Calculated properties

Compound & Case & Functional & Remark & Binding energy (positive if bound) relative to interstitial F 4.1 Å into the amorphous SiO2 (Fermi level at the VBM of Al0.25Ga0.75N) [eV] & Binding energy (positive if bound) relative to interstitial F 4.1 Å into the amorphous SiO2 (Fermi level at mid-gap of Al0.25Ga0.75N) [eV] \\
\hline
O vacancy with added F near the interface of SiO₂ on the polar faces of Al₀.₂₅Ga₀.₇₅N & 1.0 Å on the a-SiO₂ side of interface 1, Al₀.₂₅Ga₀.₇₅N(0001) metal face & HSE06 & one site in one model; includes a wider rearrangement of the stack; not checked against measurements & 2.68 & 3.58 \\